crystal & space group & functional & result \\
\hline
LiTaO₂ & R3m, no. 160 & DD-RSH-CAM with spin-orbit coupling & calculated excess of the least direct gap over the band gap by DD-RSH-CAM 0.00 eV \\
Mn2Co3Si & P-3m1 & DFT-r2SCAN & volume 11.1 Å³/atom \\